First-principles data

crystal & case & functional & remark & ¹⁷O quadrupolar coupling constant C_Q [MHz] \\
\hline
amorphous In-Ga-Zn-O (In:Ga:Zn = 3:1:1) & O atom (bonded to 3 In and 1 Zn; 3.71 Å from the defect) at an O vacancy (charge +2; the missing O was bonded to 4 In; nearest metals In at 2.2 Å, In at 2.5 Å, In at 2.6 Å, In at 2.7 Å and In at 3.1 Å) & LAK on r2SCAN geometries & such values missed their lab check; a learned potential made the glass & -2.15 \\
a-InGaZnO4 (cooling rate 3 K/ps) & O atom (bonded to 1 In, 1 Ga and 1 Zn; 3.30 Å from the defect) at an O vacancy with one H 2.1 Å away (charge -1; as H on metal; the missing O was bonded to 2 In, 1 Ga and 1 Zn; the metals nearest to the vacant site are In at 1.3 Å, In at 2.1 Å, Ga at 2.3 Å, Zn at 2.7 Å and Ga at 3.4 Å) & LAK on r2SCAN geometries & such values missed their lab check; a learned potential made the glass; metals trap two of the electrons, and in HSE06 such forms are almost never as stable as charge +1 & 4.11 \\
amorphous In-Ga oxide (In:Ga = 1:2) & O atom (bonded to 1 In and 2 Ga; 3.61 Å from the defect) at interstitial H (charge +1; as a hydroxyl; nearest metals Ga at 2.3 Å, Ga at 2.4 Å, In at 2.8 Å, Ga at 3.0 Å and Ga at 3.0 Å) & HSE06 on r2SCAN geometries & such values missed their lab check; a learned potential made the glass & 6.01 \\
amorphous In-Ga-Zn-O (In:Ga:Zn = 1:4:1) & O atom (bonded to 2 Ga and 1 Zn; 2.53 Å from the defect) at an O vacancy holding two H (charge +2; as one H on metal and a hydroxyl; the missing O was bonded to 2 Ga and 1 Zn; nearest metals Ga at 1.8 Å, Ga at 1.9 Å, Zn at 2.6 Å, Ga at 2.9 Å and Ga at 3.7 Å) & HSE06 on r2SCAN geometries & such values missed their lab check; a learned potential made the glass & 5.59 \\